Computed values

According to Stillinger-Weber (force field), ordered HgS0.8Te0.2 (I-4m2, #119) has a Hill-averaged shear modulus G_H of 20.14 GPa, a Hill-averaged Young's modulus of 54.46 GPa, an elastic stiffness coefficient c11 of 86.69 GPa, an elastic stiffness coefficient c12 of 43.29 GPa, an elastic stiffness coefficient c13 of 52.50 GPa and an elastic stiffness coefficient c33 of 83.04 GPa. According to PET-OMat-S+D3(BJ) (machine-learned potential), YBr2Cl (P1, #1) has a Hill-averaged shear modulus G_H of 5.81 GPa, a Hill-averaged Young's modulus of 14.92 GPa and a Poisson's ratio from the Hill-averaged bulk and shear moduli of 0.284. At the PET-OMat-S (machine-learned potential) level, CaIn3 (Pm-3m) shows a Hill-averaged shear modulus G_H of 20.24 GPa, a Hill-averaged Young's modulus of 51.44 GPa, an elastic stiffness coefficient c11 of 68.78 GPa, an elastic stiffness coefficient c12 of 21.71 GPa, an elastic stiffness coefficient c44 of 18.30 GPa and a Poisson's ratio from the Hill-averaged bulk and shear moduli of 0.271. At the SevenNet-0 (machine-learned potential) level, Ca2Y4SO7 (R3m) shows a Hill-averaged shear modulus G_H of 33.54 GPa, a Hill-averaged Young's modulus of 90.48 GPa, an elastic stiffness coefficient c11 of 153.2 GPa, an elastic stiffness coefficient c12 of 81.71 GPa, an elastic stiffness coefficient c13 of 63.34 GPa and an elastic stiffness coefficient c33 of 174.4 GPa. At the PET-OMAD-S (machine-learned potential) level, Ag2HgGeSe4 (I-42m) shows a Hill-averaged shear modulus G_H of 13.08 GPa, a Hill-averaged Young's modulus of 36.25 GPa, an elastic stiffness coefficient c11 of 61.84 GPa, an elastic stiffness coefficient c12 of 48.42 GPa, an elastic stiffness coefficient c13 of 47.38 GPa and an elastic stiffness coefficient c33 of 64.93 GPa. According to DFT (PBEsol), K2I3Cl (P-1) has a Hill-averaged shear modulus G_H of 3.71 GPa, a Hill-averaged Young's modulus of 9.77 GPa, an ω_max(Γ) of the simulation cell of 223.5 1/cm, a Poisson's ratio from the Hill-averaged bulk and shear moduli of 0.317, an isotropic aggregate V_P of 2.099 km/s and a v_t (polycrystal) of 1.087 km/s. At the DFT (PBEsol) level, SrCaAuAs (strontium calcium gold arsenide) (F-43m, #216) shows a Hill-averaged shear modulus G_H of 28.88 GPa, a Hill-averaged Young's modulus of 73.22 GPa, an elastic stiffness coefficient c11 of 111.5 GPa, an elastic stiffness coefficient c12 of 23.02 GPa and an elastic stiffness coefficient c44 of 21.58 GPa. At the DFT (PBEsol) level, orthorhombic CdP2 shows a Hill-averaged shear modulus G_H of 29.50 GPa, a Hill-averaged Young's modulus of 76.64 GPa, a Poisson's ratio from the Hill-averaged bulk and shear moduli of 0.299, an isotropic aggregate V_P of 4.937 km/s and a v_t (polycrystal) of 2.644 km/s. At the SevenNet-0 (machine-learned potential) level, CaRhO6Br (P312, #149) shows a Hill-averaged shear modulus G_H of 33.18 GPa, a Hill-averaged Young's modulus of 87.27 GPa, an elastic stiffness coefficient c11 of 164.4 GPa, an elastic stiffness coefficient c12 of 86.95 GPa, an elastic stiffness coefficient c13 of 44.28 GPa and an elastic stiffness coefficient c33 of 86.53 GPa. At the PET-OMat-S (machine-learned potential) level, W2MoGeC4 (P3m1, #156) shows a Hill-averaged shear modulus G_H of 48.39 GPa, a Hill-averaged Young's modulus of 134.8 GPa, an elastic stiffness coefficient c11 of 260.8 GPa, an elastic stiffness coefficient c12 of 158.8 GPa, an elastic stiffness coefficient c13 of 171.3 GPa and an elastic stiffness coefficient c33 of 405.0 GPa. At the PET-OMat-S (machine-learned potential) level, TiCoSi (P63mc) shows a Hill-averaged shear modulus G_H of 71.14 GPa, a Hill-averaged Young's modulus of 185.7 GPa, an elastic stiffness coefficient c11 of 301.1 GPa, an elastic stiffness coefficient c12 of 130.3 GPa, an elastic stiffness coefficient c13 of 112.0 GPa and an elastic stiffness coefficient c33 of 177.6 GPa. At the PET-MAD-S 1.6 (machine-learned potential) level, the Ag-Pt-Cu-Al compound AgPt3Cu2Al2 (Fmmm, #69) shows a Hill-averaged shear modulus G_H of 65.97 GPa, a Hill-averaged Young's modulus of 175.0 GPa, an ω_max(Γ) of the simulation cell of 282.2 1/cm, a Poisson's ratio from the Hill-averaged bulk and shear moduli of 0.326, an isotropic aggregate V_P of 4.462 km/s and a v_t (polycrystal) of 2.265 km/s. According to DFT (PBEsol), Ge5SSe2Te2 (R-3m, #166) has a Hill-averaged shear modulus G_H of 47.65 GPa, a Hill-averaged Young's modulus of 114.0 GPa, an elastic stiffness coefficient c11 of 122.1 GPa, an elastic stiffness coefficient c12 of 26.32 GPa, an elastic stiffness coefficient c13 of 41.24 GPa and an elastic stiffness coefficient c33 of 101.9 GPa. According to MACE-MPA-0 (machine-learned potential), Na2ZnSnTe4 (sodium zinc tin telluride) (I-4, #82) has a Hill-averaged shear modulus G_H of 5.15 GPa, a Hill-averaged Young's modulus of 13.98 GPa, an elastic stiffness coefficient c11 of 35.40 GPa, an elastic stiffness coefficient c12 of 15.75 GPa, an elastic stiffness coefficient c13 of 17.74 GPa and an elastic stiffness coefficient c33 of 14.25 GPa. According to DFT (PBEsol), ZrAuGa (F-43m) has a Hill-averaged shear modulus G_H of 52.36 GPa, a Hill-averaged Young's modulus of 138.6 GPa, an elastic stiffness coefficient c11 of 180.5 GPa, an elastic stiffness coefficient c12 of 105.7 GPa and an elastic stiffness coefficient c44 of 65.63 GPa. According to PET-OMat-S (machine-learned potential), VNb2TaC4 (vanadium niobium tantalum carbide) (Pmm2, #25) has a Hill-averaged shear modulus G_H of 171.2 GPa, a Hill-averaged Young's modulus of 428.2 GPa, a Poisson's ratio from the Hill-averaged bulk and shear moduli of 0.250, an isotropic aggregate V_P of 7.601 km/s, a v_t (polycrystal) of 4.387 km/s and a Θ_D (elastic) of 654.7 K.